Calculated properties

Crystal; Symmetry; Case; experiment; Theory; Result
Ga6ZnHg2MgAs6Se4; Pm; -; -; r2SCAN+rVV10; bulk elastic modulus 65 GPa
Co3Ge2; R-3m; -; -; DFT (r2SCAN); volume per atom 13.0 Å3/atom
Sr2CuAs2O8; C2/m; -; -; r2SCAN+U; "largest atomic magnetic moment 0.71 Bohr magnetons; saturation magnetization 0.00 T; ferromagnetic stabilization energy relative to the lowest competing magnetic order -10 meV per magnetic atom"
Tl2TiO5; Pnma; -; -; hybrid DFT (HSE06); theoretical bandgap 1.88 eV
CdSiP2; Pna21; carriers: holes; CdSiP2 (chalcopyrite, I-42d): hole mass = 0.7 m_e; HSE06 with spin-orbit coupling where it matters, averaged at 300 K, over all directions; average effective mass of holes with the HSE06 hybrid functional 0.49 mₑ
TaCrO4; I41md; pair: Cr Ta; -; a learned potential, in random cells that it relaxed and DFT didn't; ordering energy ΔE_ord from a machine-learned interatomic potential, in cells optimised with that potential and not with DFT 45 meV/atom
IrPt2RbSe6; P-31m; -; -; r2SCAN+rVV10; formation energy from the elements -0.59 eV per atom
Ti2GaAl4Ge; C2/m; (001) surface; -; DFT (PBEsol); surface energy per unit area 1.71 J m⁻²